DFT-PBEsol predicts that the (001) surface of LaTiGe2 (Cmcm) (8.3 Å film) has a work function Φ of 3.5 eV.